compound; case; theory; remark; ΔETS (vs. separated reactants) [eV]
bare tetragonal W2N(001), of the β-Mo2N type; "reaction Ru(tmm)(CO)3 → C7H5O3Ru* + H* (by C-H scission, on the surface's metal atoms; Ru(tmm)(CO)3 = tricarbonyl(trimethylenemethane)ruthenium), 1.46 nm² cell"; optB88-vdW//r²SCAN+rVV10; "r2SCAN+rVV10 missed its lab check on barriers; its electronic state is in doubt; the slab has a lower form"; -3.56